DFT results

monoclinic HfO2(-111) hydroxylated to 2.3 bridged and 2.3 terminal OH groups/nm², F atom (in F5W; bonded to W, and to Hf of the surface; F-W 2.11 Å, F-surface Hf 2.09 Å) of the adsorbed product of the step O-H* + WF6 → O-WF5* + HF, θ = 0.76 nm⁻² | r²SCAN+rVV10 (remark: the product may have lower forms) | z coordinate relative to the highest non-hydrogen atom of the slab without adsorbate: 0.0 Å
bare RuAl(110), Cl atom (in Cl3Nb; bonded to Nb; Cl-Nb 2.33 Å) of reacted NbCl5 (split into Cl3Nb (on Al and Ru) and 2 × Cl (on Al and Ru)), coverage 1.00 per nm² | r²SCAN+rVV10 (remark: other products may be lower) | z coordinate relative to the highest non-hydrogen atom of the slab without adsorbate: 2.8 Å
dried amorphous SiO2, with strained, exposed Si and 1.4 free OH per nm², C atom (in C5HF6O2; bonded to 3 F and C; C-F 1.33 to 1.35 Å, C-C 1.52 Å) of reacted hexafluoroacetylacetone (enol) (split into C5HF6O2 (on Si) and H (on O)), coverage 0.69 per nm² | r²SCAN+rVV10 (remark: one small patch, and a learned potential made the glass; the surface is metastable, as it has a lower form; other products may be lower) | z coordinate relative to the highest non-hydrogen atom of the slab without adsorbate: 0.4 Å